First-principles data

r²SCAN+D3 gives SmPO4 in P21/c (remark: of the electrons alone, at long wavelengths) a refractive index of 1.82 and a birefringence of 0.0660.